First-principles data

Pd5PtSi (P4/mmm), (102) surface
functional: r2SCAN
surface energy: 1.8 J/m²

NaIrGe (Pnma), (101)-oriented surface
functional: r2SCAN
surface energy: 0.7 J/m²